the barium zinc niobium oxide Ba3ZnNb2O9 (#164) was studied in DFT-r2SCAN, where its electronic permittivity equals 4.73, its lowest optical vibration at Γ equals 96 cm⁻¹, its highest vibration at Γ, with the longitudinal shift equals 787 cm⁻¹ and its mean frequency of the polar vibrations equals 146 cm⁻¹.

Within DFT-r2SCAN, CsLi2(OH)3 (P21/m) is found to have an electronic permittivity of 2.55, a lowest optical vibration of 55 cm⁻¹, a highest vibration at Γ, with the longitudinal shift of 3822 cm⁻¹ and a frequency of Li in step with its own copies of 445 cm⁻¹.

Within DFT-r2SCAN, PbTeF6 (#43) is found to have an electronic permittivity of 2.86, a lowest optical vibration at Γ of 23 cm⁻¹, a highest vibration at Γ, with the longitudinal shift of 637 cm⁻¹ and a mean frequency of the polar vibrations of 47 cm⁻¹.

Within DFT-r2SCAN, the potassium lithium bromide KLi2Br3 (#36) is found to have an electronic permittivity of 2.46, a lowest optical vibration at Γ of 30 cm⁻¹, a highest vibration at Γ, with the longitudinal shift of 365 cm⁻¹ and a mean frequency of the polar vibrations of 107 cm⁻¹.